When TaGe2 (space group P6222, hexagonal) (at 20 GPa) is calculated with r2SCAN meta-GGA, the density of states within about 0.2 eV of the Fermi level is 0.334 states/eV per atom.

We ran GGA-PBEsol on Ba5PbSr2Ta4O18 (space group P-6, hexagonal) and found that its mean electron mass is 2.18 electron masses.

We ran RPA@r2SCAN on Ta2Ge (space group I4/mmm, tetragonal) and found that its energy of formation is -0.20 eV per atom.

When MgTiO3 perovskite (space group Pnma, orthorhombic) is calculated with r2SCAN meta-GGA, the lowest optical phonon at the zone centre (negative if imaginary) is -144.1 cm⁻¹.

When BeO (space group P42/mnm) is calculated with GGA-PBEsol, the lowest optical phonon at the zone centre (negative if imaginary) is 180.3 cm⁻¹, the mean lattice thermal conductivity at 300 K is 205.8 W/(m K), the lattice thermal conductivity across the c axis at 300 K is 162.8 W/(m K), the lattice thermal conductivity along the c axis at 300 K is 291.7 W/(m K) and the mean lattice thermal conductivity at 300 K with a single isotope of each element is 207.7 W/(m K). Experiment gives BeO (P63mc) a thermal conductivity of 2.1 W/(cm K), or 210 W/(m K) (density 2.8 g/cm3). Experiment gives BeO (bromellite, P63mc) a thermal conductivity of 370 W/(m K) (in the basal plane). Experiment gives BeO (wurtzite, P63mc) a thermal conductivity of 250 W/(m K) (ceramic).

When Al5Si (space group Cmmm, orthorhombic) is calculated with SG4, the volume is 15.7 Å³ per atom.

We ran r2SCAN+D3(BJ) on Bi2Sb2SSeTe4 (space group Cm) (-2% uniaxial strain along [001]) and found that its energy relative to the unstrained cell is 2.210 meV/atom and its uniaxial stress, positive in tension is -1.129 GPa.

When V2Pd2C (space group R-3m, rhombohedral) is calculated with optB86b-vdW, the density of states within about 0.2 eV of the Fermi level is 1.029 states/eV per atom.

When Ge9C (space group R3m, rhombohedral) (+1.6% uniaxial strain along [0001]) is calculated with OFR2, the density of states within about 0.2 eV of the Fermi level is 0.073 states/eV per atom.

We ran r2SCAN+D3(BJ)-ATM on CsAcSe2 (space group R-3m, rhombohedral) and found that its highest zone-centre vibration of the computed cell is 148.4 cm⁻¹.

When SrIn2 (space group I41/amd, tetragonal) is calculated with GGA-PBEsol, the energy of formation is -0.40 eV per atom.

We ran PET-MAD-S 1.6 (machine-learned potential) on LaLuV2O8 (space group I-4m2, tetragonal) (-0.5% biaxial strain in the (001) plane) and found that its energy relative to the unstrained cell is 0.474 meV/atom and its mean in-plane stress, positive in tension is -1.102 GPa.

When YAlCO (space group R-3m, rhombohedral) is calculated with rSCAN (remark: doubtful: it includes the strain energy of another functional's geometry), the energy of formation is -1.92 eV per atom.

We ran HSEsol+SOC on BaAgZn2Ga (space group Imm2) (at 1 GPa) and found that its calculated band gap is 0.00 eV.

When TiO2-B (+0.75% shear strain between [001] and [010]) is calculated with HISS, the calculated smallest direct gap is 5.369 eV. In the lab, unstrained TiO2 (anatase, I41/amd) shows a smallest direct gap of 3.5 eV.

We ran SCAN on MgCd3SeTe3 (space group Pmm2) (+2% uniaxial strain along [010]) and found that its calculated band gap is 1.19 eV.

We ran PET-OMAD-S (machine-learned potential) on Ba3MgGe2 (space group Pn-3m, cubic) (remark: doubtful: the cell and its end members may not have kept one structure) and found that its energy of mixing from Mg2Ge and Ba2Ge in the Fm-3m structure is 124.4 meV/atom.

When In3GaTeSeS2 (space group Pm, monoclinic) is calculated with GGA-PBEsol (remark: doubtful: it relaxed to a cell whose proportions differ from the given one's by over 8%), the energy of formation is -0.43 eV per atom.

We ran r2SCAN meta-GGA on ordered Sn0.5Ge0.5 (space group P-6m2, hexagonal) and found that its density of states within about 0.4 eV of the Fermi level is 0.055 states/eV per atom.

When CuPb2As3 (space group Cc, monoclinic) is calculated with r2SCAN meta-GGA, the lattice constant a is 7.416 Å, the lattice constant b is 12.80 Å, the lattice constant c is 7.391 Å, the density is 7.083 g/cm³, the mean distance to the nearest neighbour is 2.495 Å and the β of the conventional cell is 110.1 °.

We ran r2SCAN meta-GGA on CsLiTeBrCl5 (space group P1, triclinic) and found that its energy of formation is -1.37 eV per atom.

We ran GW (G0W0 from HSE06) on CaSbO2Cl (space group P21/m, monoclinic) (+1% biaxial strain in the (001) plane) and found that its calculated smallest direct gap is 5.874 eV.

When LaTiTaO6 (space group P-31c, trigonal) is calculated with GGA-PBEsol (remark: without LO-TO splitting), the top optical phonon is 742 cm⁻¹.

When ordered Si0.75Ge0.25 (space group C2/m, monoclinic) is calculated with HSE06 hybrid DFT, the volume is 20.7 Å³ per atom.